Task: estimate the PBE+D3(BJ) result for rock-salt CsCl(001) surface [#225] (10.3 Å slab).
Answer: calculated Eg^dir 4.682 eV
In experiments on bulk CsCl (CsCl type, Pm-3m), the band gap is 8.3 eV (mostly low-temperature values).

Q: What does DFT-PBE give for hexagonal MoGe(10-10) surface [#191] (6.2 Å slab)?
A: The E_vac − EF is 4.31 eV.

Task: estimate the DFT-PBE result for rutile TiO2(100) surface [#136] (11.5 Å slab) (remark: doubtful: it includes the strain energy of another functional's geometry).
Answer: surface energy σ 0.65 J/m²
In experiments on TiO2 (rutile, P42/mnm), the mean surface energy is 2.2 J/m² (surface enthalpy).

Q: What does PET-MAD-S 1.6 (machine-learned potential) give for chalcopyrite AgGaS2(110) surface (4.1 Å slab)?
A: The surface energy σ is 0.40 J/m².